When gaseous C2F6⁻ (doublet, much stretched, anion of: hexafluoroethane) is calculated with ωB97X-D3(BJ) (remark: the ion is at best metastable), the minimum interatomic separation between C and F is 1.344 angstrom and the C–C distance is 1.506 angstrom. We ran transition-state theory on optB88-vdW//r²SCAN+rVV10 (no better than guessing on published processes) on the initial uptake of tetrakis(dimethylamido)titanium with no inhibitor on bare Ru(0001) versus amorphous Si3N4 with 4.3 NH2 and 4.3 NH per nm² (gas-phase precursor at a pressure of 10 Pa) (remark: r2SCAN+rVV10 missed its lab check on sticking probabilities; first steps on ideal surfaces, not a film's selectivity; one patch of a glass that a learned potential made; the slab has a lower form; this approach missed its lab check on selectivity; uptake on Ru(0001) may be too high) and found that its orders of magnitude by which uptake on Ru(0001) is faster than on Si3N4 at 150 °C is 1.1, its orders of magnitude by which uptake on Ru(0001) is faster than on Si3N4 at 250 °C is 2.4 and its orders of magnitude by which uptake on Ru(0001) is faster than on Si3N4 at 350 °C is 3.3. When a full inhibitor layer of 1-octanethiol (bound by OctSH + NH2* → C8H17S* + NH3) on amorphous Si3N4 surface with 4.3 NH2 nm⁻² and 4.3 NH nm⁻² (A = 1.16 nm², θ = 3.4 molecules nm⁻²) is calculated with HSE06-D3(BJ)//r²SCAN+rVV10 (remark: r2SCAN+rVV10 missed its lab check on layers' densities and losses; one patch of a glass that a learned potential made; the slab has a lower form; this layer may not form), the mean reaction energy, ΔE_rxn, per molecule is -0.68 eV and the reaction energy for re-adsorption of the most weakly bound molecule is -0.69 eV. When the mean spectrum of 8 random O atoms in amorphous In-Ga mixed oxide with a molar In-to-Ga ratio of 1:1 (pristine, quenched model 3, 1 eV broadening, energies calibrated against the measured ZnO peak) is calculated with LAK with a full core hole on r²SCAN geometries (remark: not checked against measurements; a learned potential made the glass), the oxygen K-edge photoabsorption cross section at peak 1 of 3 is 0.99 Mb, the σ_peak (O K-edge, 2nd of 3 peaks) is 0.79 Mb and the oxygen K-edge X-ray absorption cross section at peak 3 of 3 is 0.67 Mb.